[DFT (r2SCAN)] Zn2Ta (space group Fd-3m, No. 227): density = 11.86 g/cm3, energy relative to the most stable decomposition products = -32 meV per atom, cohesion energy = 3.76 eV per atom, DOS at the Fermi level = 0.38 per eV per atom
[r²SCAN+rVV10] Na3CN5 (space group P-1, No. 2): formation energy per atom = -0.36 eV per atom
[r²SCAN+rVV10] Sn2EuCl6 (space group P-62m, No. 189): theoretical energy band gap = 0.00 eV
[DFT (r2SCAN)] InMgSc2 (space group Fm-3m, No. 225): cell volume per atom = 22.3 Å^3/atom
[DFT (r2SCAN)] TiZnBaO4 (space group P1, No. 1): theoretical minimum direct band gap = 4.31 eV
[r²SCAN, for the best-conducting or the mean polarisation] Mg2RhSb (space group Fm-3m): lowest plasmon energy (best-conducting or mean polarization) = 15.04 eV
[hybrid DFT (HSE06)] AlIBr2 (space group Cm, No. 8): theoretical energy band gap = 3.61 eV
[HSE06+D3] Ga13Cu9S24 (space group P-4, No. 81): magnetization M = 0.00 Bohr magnetons per atom
[r²SCAN+rVV10] CuRh3Sb2 (space group P-3m1, No. 164): formation energy per atom = -0.24 eV per atom
[hybrid DFT (HSE06)] CaSiAsBr3 (space group P3m1, No. 156): theoretical energy band gap = 2.48 eV
[DFT (PBEsol)] AlMoB MAB phase, wavelength: 250, thickness: 10: b* (yellowness/blueness) = -4, C* = 4, flat-surface solar absorptance = 51 %, visible light transmittance of a film 10 nm thick = 21 %, width of the photon-energy interval showing hyperbolic behaviour = 0.00 eV, polarization-dependent reflectance difference (250 nm) = 4 points
[DFT (r2SCAN)] Nb3As2Se5 (space group P42/mnm): formation energy per atom = -0.78 eV per atom
[r²SCAN+rVV10] TaRb3O4 (space group I-42m, No. 121): formation energy per atom = -2.40 eV per atom
[r²SCAN+rVV10] AgBrF4 (space group I4/mcm): formation energy per atom = -1.08 eV per atom
[rev-vdW-DF2] MgPb2Se3 (space group Imm2, No. 44): cell volume per atom = 26.7 Å^3/atom
[r²SCAN+rVV10] SnBrF (space group P21, No. 4): cell volume per atom = 23.2 Å^3/atom